First-principles data

When the (110) surface of Zn2TiO4 (P4322) (ending in half a plane of Zn over O) is calculated with r2SCAN meta-GGA, the calculated surface band gap is 2.47 eV.
When the (10-2) surface of MoSbOF9 (P21/c) (ending in F over F) is calculated with r2SCAN+rVV10, the calculated surface band gap is 4.01 eV.
When BaAg6F12(10-11) (R-3m, rhombohedral) (terminated by Ag (out of AgF2) over 2 F (out of AgF2) and 2 F) is calculated with r2SCAN meta-GGA, the calculated surface band gap is 0.00 eV.
When the (010) surface of LaCuMgFeO6 (Pc) (ending in O over O and La) is calculated with r2SCAN meta-GGA, the calculated surface band gap is 0.22 eV.